| compound | space group | method | result |
|---|---|---|---|
| RaPb2O2Te | P2_1/m | r2SCAN+rVV10 | energy above hull 0.0 meV/atom; cohesive energy 4.25 eV/atom; density 8.11 g/cm³; formation energy with spin-orbit coupling -1.510 eV/atom |
| TlBa2DyS5 | Cmc2_1 | r2SCAN+rVV10 | formation energy -1.9 eV per atom |